{"compound": "low-density amorphous InGaZnO4 (5.24 g/cm³)", "system": "O atom (bonded to 2 In and 2 Zn; 2.70 Å from the defect) at an O vacancy holding one H (charge -1; as H on metal; the missing O was bonded to 2 In and 1 Ga; nearest metals In at 1.6 Å, In at 2.0 Å, In at 2.9 Å, In at 3.5 Å and Ga at 3.5 Å)", "method": "LAK on r2SCAN geometries", "remark": "such values missed their lab check; a learned potential made the glass; metals trap two of the electrons, and in HSE06 such forms are almost never as stable as charge +1", "quadrupole coupling C_Q of ¹⁷O [MHz]": -2.15}